Computed values

We ran LDA on a (010)-oriented surface of Mg2CdHg2S2Te3 (Cm, monoclinic) (6.5 Å film) and found that its CBM depth below vacuum is 4.11 eV. When TaV5N6 (P-62m, hexagonal) is calculated with PBE, the density of electronic states g(E) within roughly 0.4 eV on either side of the Fermi level is 0.366 states/eV per atom.